[harmonic transition-state theory on rev-vdW-DF2] surface step Al(C2H5)3* + RuCl2(CO)3* → Al(C2H5)3Cl* + RuCl(CO)3* on the aluminum-terminated (100) face of RuAl (remark: this method missed its lab check on barriers; a pose with a barely broken bond is lower; only an estimate, as no saddle converged): 300 °C reverse rate constant per site at unit coverages, log10(k/s⁻¹) = 5.8